Within PBE, ordered Zr0.25Ti0.75O2 (No. 8) (-3% equibiaxial strain in (100), other strain components zero) is found to have a mean nearest-neighbour distance of 1.862 Å, a minimum first-shell distance around O of 1.737 Å and a longest O bond length in the first coordination shell of 2.157 Å.